At the r²SCAN+rVV10 level, the band of the bend of OH bonded to Si (mixed with the Si-O stretch of OH bonded to Si; motion of the slab's own bonds; the higher in wavenumber of 2 such; one mode per cell) at the reacting site before the step O-H* + SiHCl3 → O-SiHCl2* + HCl on amorphous SiO2 with a surface OH density of 4.1 nm⁻² (A_cell = 1.5 nm²) (remark: such values missed their lab check in r2SCAN+rVV10; one small patch, and a learned potential made the glass; less sure, as it couples to atoms that were held) shows a harmonic wavenumber of 868 cm-1.

According to HSE06 at r²SCAN's lattice, a Ga–H defect pair (Ga_Si–H_i) in zincblende SiGe (F-43m) (an ordered alloy, charge 0, Cs symmetry, local vibrational mode: the 3rd highest of 4 found about its light atoms, mostly of atoms other than the defect's H, in a phonon gap) (remark: its lab check passed, but had no case like this) has a harmonic wavenumber (64-site cell, one k-point) of 296 cm-1.